Calculated properties

1. Ra2LuPoO6 in Fm-3m: r2SCAN meta-GGA distance between the nearest polonium and oxygen atoms 2.16 angstrom, distance between the nearest lutetium and oxygen atoms 2.19 angstrom, distance between the nearest radium and oxygen atoms 3.07 angstrom
2. SrMnFeC2 in I-4m2: r2SCAN meta-GGA distance between the nearest iron and carbon atoms 1.96 angstrom, distance between the nearest manganese and carbon atoms 1.96 angstrom, distance between the nearest strontium and carbon atoms 3.14 angstrom
3. WCr8 in I4/mmm: r2SCAN meta-GGA dNN(Cr–Cr) 2.56 angstrom, distance between the nearest tungsten and chromium atoms 2.59 angstrom
4. Pa2TeCl8 in C2/m: r2SCAN+rVV10 distance between the nearest protactinium and chlorine atoms 2.48 angstrom, distance between the nearest protactinium and tellurium atoms 2.92 angstrom
5. RbK2Mg2F7 in I4/mmm: r2SCAN meta-GGA distance between the nearest magnesium and fluorine atoms 1.98 angstrom, distance between the nearest potassium and fluorine atoms 2.62 angstrom, distance between the nearest rubidium and fluorine atoms 2.83 angstrom
6. Pu2TcN3 in Immm: r2SCAN meta-GGA distance between the nearest technetium and nitrogen atoms 1.90 angstrom, distance between the nearest plutonium and nitrogen atoms 2.29 angstrom
7. Nb2RhTe4 in C2/m: r2SCAN meta-GGA distance between the nearest rhodium and tellurium atoms 2.68 angstrom, distance between the nearest niobium and tellurium atoms 2.73 angstrom
8. Fe2Co5Pt5 in C2/m: r2SCAN meta-GGA dNN(Co–Co) 2.44 angstrom, distance between the nearest iron and cobalt atoms 2.47 angstrom, distance between the nearest cobalt and platinum atoms 2.55 angstrom, distance between the nearest iron and platinum atoms 2.60 angstrom